- RbK2OsO4 (I-4m2, #119): r2SCAN+rVV10 enthalpy of formation -1.53 eV atom⁻¹
- Rb2SrZn2SeS3 (Cm, #8): MACE-MPA-0 (machine-learned potential) enthalpy of formation -1.23 eV atom⁻¹
- TaPd2 (I4/mmm, #139): optB88-vdW enthalpy of formation -0.44 eV atom⁻¹
- CrCo4Rh4 (Cm, #8): GGA-PBEsol (remark: doubtful) enthalpy of formation 0.02 eV atom⁻¹
- In6NSb3As2 (Cm, #8): DFT-LDA (remark: doubtful: it includes the strain energy of another functional's geometry) enthalpy of formation -0.05 eV atom⁻¹
- Hf3O (P6322, #182): r2SCAN+D3(BJ) (remark: doubtful: it includes the strain energy of another functional's geometry) enthalpy of formation -1.48 eV atom⁻¹
- Sr2HgAsSb (Cmc21): BLYP+D3 (remark: doubtful: it includes the strain energy of another functional's geometry) enthalpy of formation -1.02 eV atom⁻¹
- RbAg2AuSe2 (C2/m): AM05 enthalpy of formation -0.41 eV atom⁻¹